{"formula": "In2Al3P2As3", "sg": "R3m, #160", "case": "at p = 4 GPa", "xc": "MACE-MPA-0+D3(BJ) (machine-learned potential)", "volume per atom [Å3/atom]": 23}
{"formula": "Mg2Pb2As3P", "sg": "R3m, #160", "xc": "PET-MAD-S 1.6 (machine-learned potential)", "ΔHf [eV per atom]": -0.2}
{"formula": "MgAl2S2Se2", "sg": "R-3m, #166", "case": "(0001) biaxial strain, ε = -0.8%", "xc": "MACE-MPA-0+D3(BJ) (machine-learned potential)", "remark": "without LO-TO splitting", "top zone-centre optical mode [cm^-1]": 569}
{"formula": "Lu2AsPO8", "sg": "I-4m2, #119", "xc": "DFT (PBEsol)", "lowest ω_opt(Γ) (< 0 if imaginary) [cm^-1]": 100.1, "ε∞ (isotropic average)": 3.481}
{"formula": "wurtzite AlN", "sg": "P63mc", "case": "-0.8% uniaxial strain along [11-20]", "xc": "PBE+D3(BJ)", "effective mass of electrons [m0]": 0.35}
{"formula": "wurtzite GaAs", "case": "-0.75% uniaxial strain parallel to [11-20]", "xc": "HSE06@PBE", "computed band-gap energy [eV]": 1.4, "experiment": "unstrained GaAs (phase not stated): band gap = 1.4 eV (cesiated surface)"}
{"formula": "Ti2SnSiO8", "sg": "Pmmm", "case": "at 16 GPa", "xc": "DFT (r2SCAN)", "orientationally averaged effective hole mass (harmonic average) [m0]": 1.758}
{"formula": "InGa4P5", "sg": "I-4m2, #119", "xc": "DFT (PBEsol)", "ΔHf [eV per atom]": -0.3}